DFT results

Task: estimate the PET-MAD (a learned potential) result for Zn migration along Si⁴⁺-O-Si⁴⁺ in amorphous SiO2 (model B, across site 33, Si-O-Si angle 140°) under +7.0% strain.
Answer: net energy change on hopping 0.0815 eV and Em 2.28 eV

Task: estimate the PET-MAD (a learned potential) result for B migration along the Si¹⁺–O–Si²⁺ path at a rough Si(001)/SiO2 interface (across 19, Si–O–Si bond angle 146°).
Answer: net energy change on hopping 0.112 eV and Em 0.747 eV